{"formula": "Li2AgBr2Cl", "sg": "Cmc21", "xc": "r2SCAN+rVV10 shifted to the HSE06 gap", "refractive index at 589 nm (along a)": 1.77, "refractive index at 589 nm (along b)": 1.76, "refractive index at 589 nm (along c)": 1.77}
{"formula": "Mg-Zr-Ir compound MgZrIr2", "sg": "P4/mmm", "xc": "r2SCAN", "quadrupole coupling size (Zr) [MHz]": 9.51, "highest NQR line (Zr) [MHz]": 2.85}
{"formula": "gamma0-Li2MgSiO4", "xc": "r2SCAN", "energy above hull [meV/atom]": 0.0, "cohesive energy [eV/atom]": 5.43, "density [g/cm³]": 2.59}
{"formula": "NiCu2Zn", "sg": "C2/m", "xc": "r2SCAN", "resistivity times mean free path along worst axis [×10⁻¹⁶ Ω m²]": 10.5}
{"formula": "Co-Al compound Co3Al4", "sg": "R-3m", "xc": "r2SCAN", "plasma frequency [eV]": 5.24, "rms Fermi velocity [×10⁵ m/s]": 6.30, "resistivity times mean free path [×10⁻¹⁶ Ω m²]": 14.9, "lowest plasma frequency [eV]": 4.63, "highest plasma frequency [eV]": 5.52, "resistivity times mean free path along best axis [×10⁻¹⁶ Ω m²]": 13.3}
{"formula": "Y-Mn-Ni compound Y2MnNi2", "sg": "Immm", "xc": "r2SCAN", "largest spin moment within a sphere [μB]": 3.76}
{"formula": "Bi3Te4", "sg": "C2/m", "xc": "r2SCAN+rVV10", "absorption of a small sphere in water (400 to 700 nm) [μm²/μm³]": 10, "absorption of a small sphere in water (700 to 1350 nm) [μm²/μm³]": 2.4}
{"formula": "Zn2(AsO4)(OH)", "sg": "P-1", "xc": "r2SCAN", "r2SCAN gap without the coupling [eV]": 3.15}
{"formula": "strontium nickel ruthenium oxide Sr4NiRuO8", "sg": "Cmmm", "xc": "r2SCAN+U", "states at the Fermi level [per eV per atom]": 0.079}
{"formula": "BaMgTl", "sg": "P4/nmm", "xc": "r2SCAN", "states at Fermi level with spin-orbit coupling [per eV per atom]": 0.58}
{"formula": "MgSc2MoO6", "sg": "P1", "xc": "r2SCAN+U", "electrons per atom (filled shells, Sc 3d)": 1.2, "band centre from the valence band top (filled shells, Sc 3d) [eV]": -3.90, "electrons per atom (filled shells, Mo 4d)": 3.7, "band centre from the valence band top (filled shells, Mo 4d) [eV]": -3.66, "electrons per atom (filled shells, O 2p)": 5.1, "band centre from the valence band top (filled shells, O 2p) [eV]": -3.43}
{"formula": "yttrium ruthenium oxide Y3RuO6", "sg": "R-3", "xc": "r2SCAN", "mean electron effective mass [electron masses]": 7.90}
{"formula": "Ba-Pd-Zn compound Ba3Pd3Zn2", "sg": "Cmcm", "xc": "r2SCAN", "colour CIELAB (L*)": 76, "colour CIELAB (a*)": -1, "colour CIELAB (b*)": 8, "colour CIELAB (C*)": 8}
{"formula": "potassium copper thorium sulfide KCuThS3", "sg": "Cmcm", "xc": "r2SCAN", "hole mass (along a) [m_e]": 0.91, "hole mass (along c) [m_e]": 3.3, "hole mass (along b) [m_e]": 34}
{"formula": "thallium lead chloride Tl3PbCl5", "sg": "P41", "xc": "r2SCAN+rVV10", "electron mass (in the ab plane) [m_e]": 1.5, "electron mass (along c) [m_e]": 0.49}
{"formula": "rubidium thallium magnesium bromide Rb3Tl3MgBr8", "sg": "R-3m", "xc": "r2SCAN+rVV10", "distance to the next valence band [eV]": 0.01}